First-principles data

Compound, Symmetry, System, Functional, Remark, Result
LaSF, P4/nmm, (211) surface, r2SCAN+rVV10, -, E_surf 1.00 J/m²
spinel Lu2MgSe4, -, -, HSE06, -, calculated direct gap Eg^dir 2.27 eV
LiLaS2, "R-3m, rhombohedral", -, r2SCAN+rVV10, -, calculated band-gap energy 3.31 eV
LaAuAl3, "I4mm, tetragonal", -, PBE, -, volume per atom 21.1 Å^3/atom
Y2GeI2, "R-3m, rhombohedral", -, r2SCAN+rVV10, -, volume per atom 32.4 Å^3/atom
BaNiGe, "Pnma, orthorhombic", (001) slab, RPBE, -, DFT-RPBE adsorption energy E_ads of H -0.13 eV
Bi5Cu4S10, "C2/m, monoclinic", -, "PET-MAD corrected by r2SCAN, by classical dynamics", an upper limit, log Dtr (or upper bound) for Cu in the ideal lattice at T = 600 K -8.28 log₁₀ of cm²/s
MoBS3, P-3m1, -, r²SCAN, -, electronic dielectric permittivity εel (r2SCAN meta-GGA) 9.10
"GaSb:Zn,Te ([Zn] = 10^20.62 cm⁻³, [Te] = 10^20.3 cm⁻³) grown at 700 °C with anion share 0.5", -, -, VASP (PBEsol), -, log₁₀(p/cm⁻³) 20.34; acceptor level EA 0.0105 eV; thermodynamic supersaturation -0.0748 eV
inverse perovskite Ba3PbO, -, (110) slab, r²SCAN, -, E_surf 0.50 J/m²
"Si: the Si(001) surface with 2 F and 1 Si added, structure 36cfc5", -, -, our DFT code (PBEsol), -, E_rel (start = 0) 0.13 eV
yttrium monoaluminate, "Pnma, orthorhombic", -, LDA, -, net spin moment 0.00 μB per atom